Calculated properties

At the RPBE level, TaNbC (P3m1, No. 156) (+3% (10-10) biaxial strain) shows a volume of 14.8 Å³/atom. At the DFT (PBE) level, TiSiC2 (P63mc, No. 186) shows a hole mass (harmonic mean over directions) of 0.554 m_e. According to DFT-LDA, a freestanding sheet of WMoS3Se (uniaxial strain εyy = +1.6%, y in-plane and ⊥ shortest lattice vector) (remark: doubtful) has an electron affinity of 4.59 eV. At the MACE-MPA-0 (machine-learned potential) level, Sn2GeSiO8 (Cmmm, No. 65) (-1.5% (010) biaxial strain) shows an energy relative to the unstrained cell of 9.666 meV/atom and a mean in-plane stress, positive in tension of -10.03 GPa.